Computed values

We ran r2SCAN on Ga₂BaSi₂ (space group Cmcm) and found that its unscreened plasma energy of free electrons is 2.17 eV, its least unscreened plasma energy over polarisations is 1.79 eV, its lowest plasmon is 12.58 eV, its sunlight absorbed by an opaque piece is 51 %, its daylight through a 10 nm film is 15 % and its width of hyperbolic range is 0.00 eV.